At the r2SCAN meta-GGA level, a (11-20)-oriented CdAlAsS surface (R3m) shows a surface energy of 0.62 J/m².